DFT results

* YScAl2O6 in Pmc2_1: DFT (PBE) calculated smallest direct gap 4.55 eV
* RbNaCu2O4 in Cmmm: HSE06 hybrid DFT calculated smallest direct gap 3.11 eV
* Li6CdS4 in P-42m: r2SCANh calculated smallest direct gap 3.88 eV, density 2.45 g/cm³, E_compound − E_competing phases 47 meV per atom
* KLiUF8 in I-4: HSE06 hybrid DFT calculated smallest direct gap 4.68 eV, density 4.19 g/cm³
* Ca2BeWN4 in I-4: HSE06 hybrid DFT calculated smallest direct gap 4.12 eV
* CsCoO2 in I41/amd: r2SCAN+U calculated smallest direct gap 1.63 eV
* SbAs3Se6 in P1: HSE06 hybrid DFT calculated smallest direct gap 2.08 eV
* AgP4Br in P2_1: HSE06 hybrid DFT calculated smallest direct gap 1.26 eV
* Nb2Mo2O11 in C2: HSE06 hybrid DFT calculated smallest direct gap 3.57 eV
* Al6CrGeO11(OH)3 in P1: r2SCAN+U calculated smallest direct gap 3.97 eV
* Na4SrP2 in R-3m: r2SCAN meta-GGA calculated smallest direct gap 1.42 eV
* MnIBr in Pmn2_1: r2SCAN meta-GGA calculated smallest direct gap 2.28 eV
* FePdF6 in R-3: r2SCAN+U calculated smallest direct gap 0.64 eV
* CsCdP in P4/nmm: HSE06 hybrid DFT calculated smallest direct gap 1.13 eV
* CsTlF3 in Fm-3m: r2SCAN meta-GGA calculated smallest direct gap 3.10 eV
* Ba2OTe in P4/nmm: HSEsol calculated smallest direct gap 2.51 eV, density 5.60 g/cm³, E_compound − E_competing phases -50 meV per atom; vs lab value: optical gap = 3.0 eV (approximate value)